Task: estimate the DFT-r2SCAN result for sodium copper zirconium oxide (Na2Cu2ZrO4) (space group C2/m).
Answer: mean distance from the O site to its first shell of neighbours 2.376 Å

Task: estimate the r2SCAN+D3(BJ) result for ZrTiO4Br4 (space group C2).
Answer: mean distance from the O site to its first shell of neighbours 1.447 Å